Calculated properties

Q: What does hybrid DFT (HSE06) give for YBeBO4 (I-4)?
A: The computed energy band gap is 7.57 eV.

Q: What does r2SCAN+rVV10 give for NiSc6Cl10 (P-1)?
A: The computed Kane energy parameter of the lowest vertical band-to-band transition is 0.13 eV.

Q: What does DFT (r2SCAN) give for orthorhombic MoScC2 (No. 59)?
A: The net magnetic moment μ is 0.00 μB/atom.

Q: What does DFT (PBEsol) give for 1T-tantalum carbosulfide?
A: The lowest principal resistivity ρ_min at 300 K (phonon scattering only) is 30.94 μΩ·cm, the electrical resistivity anisotropy ratio (max/min) is 16.76, the electron-phonon resistivity at 77 K in the Ziman approximation is 7.16 μΩ·cm, the phonon-limited TCR at 300 K is 0.38 % per K, the Drude relaxation time at 300 K is 7.0 fs and the ħω_p (PBEsol) is 3.95 eV.

Q: What does a learned potential, Reuss's bound at 300 K, on a structure that the potential relaxed and DFT didn't give for tetragonal Ru2YSi2 (No. 139)?
A: The MLIP-predicted bulk modulus (Reuss average) at 300 K is 157.4 GPa.

Q: What does r2SCAN, of the electrons alone, at long wavelengths give for cubic Sn2K2O3?
A: The birefringence is 0.000 and the optical refractive index is 2.177.

Task: estimate the DFT (r2SCAN) result for monoclinic sodium hexafluoroarsenate(V) (NaAsF6) (No. 8).
Answer: energy above the convex hull of competing phases 23 meV atom⁻¹

Q: What does DFT (r2SCAN) give for tetragonal HgAu4RbP2 (No. 139)?
A: The net magnetic moment μ is 0.00 μB/atom.

Q: What does DFT (r2SCAN) give for Mg2TiB6 (P6/mmm)?
A: The r2SCAN resistivity of a square wire of width 8 nm at 300 K is 20.9 μΩ·cm.

Q: What does DFT (r2SCAN) give for tetragonal sodium hexafluorohafnate(IV) (Na2HfF6) (No. 136)?
A: The high-frequency dielectric constant is 1.95, the lowest optical phonon frequency at Γ is 38 cm⁻¹ and the top of the phonon spectrum at Γ with the LO–TO correction applied is 596 cm⁻¹.

Q: What does DFT (r2SCAN) give for Ca2SbO3(OH)3 (Pmn21)?
A: The static dielectric constant κ is 8.8.

Task: estimate the r2SCAN+rVV10 result for Ag3SBr4Cl (Cm) (no spin).
Answer: computed energy band gap 1.08 eV

Task: estimate the r2SCAN, for the best-conducting or the mean polarisation result for Sc2ZrTe3 (P63/mmc).
Answer: lowest plasmon energy for the most conductive or the average polarisation 17.50 eV

Task: estimate the hybrid DFT (HSE06) result for TlBa2NbO6 (R-3).
Answer: computed direct band gap 3.97 eV and crystallographic density D_x 7.50 g/cm³

Q: What does DFT (r2SCAN) give for Ga12P10Se2S (P21)?
A: The formation energy from the elements is -0.57 eV/atom.

Task: estimate the r2SCAN+rVV10 result for cubic ZrRb2Br6 (No. 225).
Answer: crystallographic density D_x 4.14 g/cm³, energy above the convex hull of competing phases -78 meV atom⁻¹ and crystal binding energy relative to isolated atoms 3.70 eV/atom

Task: estimate the r2SCAN+rVV10 result for monoclinic BaGeP2S6 (No. 7).
Answer: formation energy from the elements -0.84 eV/atom

Q: What does a switching path (energies and Berry phases in r2SCAN) give for NaNb2O4Br3 (Cmm2)?
A: The intrinsic coercive electric field E_c is 5.4 MV/cm.

Q: What does r2SCAN+rVV10 give for monoclinic Zn2Sr2Rb2Te7 (No. 12)?
A: The formation energy from the elements is -1.08 eV/atom.

Q: What does r2SCAN+rVV10 give for orthorhombic bismuth tellurium iodide (BiTeI) (No. 62)?
A: The DOS effective mass of electrons m_de is 0.91 m_0, the smallest principal value of the conduction-band effective mass tensor is 0.21 m_0, the heaviest principal electron mass is 0.54 m_0, the energy of the next band above the CBM at the same k-point, relative to the CBM is 0.26 eV, the m*_DOS,h is 1.87 m_0 and the m_h* along the lightest direction is 0.60 m_0.

Q: What does r2SCAN, for the best-conducting or the mean polarisation give for YCu2 (Imma) (remark: above a zero of ε1 at 2.52 eV that is too damped to count)?
A: The lowest plasmon energy for the most conductive or the average polarisation is 12.81 eV.

Task: estimate the DFT (r2SCAN) result for orthorhombic RhTc2 (No. 63).
Answer: mean atomic volume 14.0 Å³ per atom

Task: estimate the a learned potential, harmonic, on a structure that the potential relaxed and DFT didn't result for LuPt2In (Fm-3m).
Answer: lowest Γ-point optical phonon frequency from a machine-learned potential (negative if imaginary) 68 cm⁻¹, MLIP highest zone-center phonon frequency without the non-analytical correction 148 cm⁻¹, minimum phonon frequency over cell-doubling q-points with a machine-learned interatomic potential (negative values denote imaginary frequencies) 23 cm⁻¹, most negative phonon frequency (MLIP, 0 if no imaginary modes) -21 cm⁻¹ and highest phonon frequency from a machine-learned interatomic potential 164 cm⁻¹

Task: estimate the r2SCAN+rVV10, from the Fermi surface result for tetragonal Cd2Au4Ca (No. 139).
Answer: ⟨ħω_p⟩ 5.40 eV

Q: What does DFT (r2SCAN) give for monoclinic GaCa2SbO6 (No. 14)?
A: The crystallographic density D_x is 5.33 g/cm³, the energy above the convex hull of competing phases is -2 meV atom⁻¹ and the crystal binding energy relative to isolated atoms is 5.15 eV/atom.

Q: What does DFT (r2SCAN) give for cubic RhCa2LiH6 (No. 225)?
A: The computed energy band gap is 0.00 eV.

Q: What does r2SCAN+D4 give for monoclinic ZnNBr2 (No. 10)?
A: The mean atomic volume is 29.7 Å³ per atom.

Q: What does DFT (PBE) give for hexagonal AuSrGe (No. 187)?
A: The mean atomic volume is 25.4 Å³ per atom.

Q: What does r2SCAN+rVV10 give for hexagonal ZnLi2Ge (No. 194)?
A: The computed energy band gap is 0.00 eV.

Q: What does DFT (PBEsol) give for K2Pt2B (Fd-3m)?
A: The crystallographic density D_x is 7.43 g/cm³ and the D(E_F) is 0.30 per eV per atom.

Task: estimate the hybrid DFT (HSE06) result for CsN3 (C2/m).
Answer: computed direct band gap 5.73 eV

Q: What does DFT (r2SCAN) give for tetragonal PtPdMg2 (No. 123)?
A: The crystallographic density D_x is 9.35 g/cm³, the energy above the convex hull of competing phases is 9 meV atom⁻¹, the crystal binding energy relative to isolated atoms is 4.12 eV/atom and the D(E_F) is 0.22 per eV per atom.